{"compound": "amorphous Ga2O3 (a-Ga2O3)", "system": "O atom (bonded to 3 Ga; 2.72 Å from the defect) at an O vacancy holding two H (charge 0; as two H on metals; the missing O was bonded to 3 Ga; nearest metals Ga at 1.8 Å, Ga at 1.9 Å, Ga at 2.0 Å, Ga at 2.8 Å and Ga at 3.2 Å)", "method": "r²SCAN", "remark": "not checked against measurements; a learned potential made the glass; with the core hole its sign may differ", "O 1s binding energy shift without final-state effects, relative to the O average in the defect-free film [eV]": -0.61, "initial-state O 1s core-level shift (CLS) from the same atom's binding energy in the pristine structure [eV]": -0.01}